Calculations on KRb3Cd2Cl4Br4 (Amm2) with hybrid DFT (HSE06) yield a heat of formation of -1.65 eV/atom.